Calculated properties

Pb2ZrTiO6 [R3m], Hf on Ti's site by DD-RSH-CAM (remark: this charge state isn't settled) -> displacement of the Hf atom from the lattice site (charge +2) 0.04 Å